Simulation summary

Q: What does DFT-r2SCAN give for Sr₂Ni₅Zn₅ (001) in Pmmm, orthorhombic (nonmagnetic calculation)?
A: The surface energy γ is 1.02 J m-2.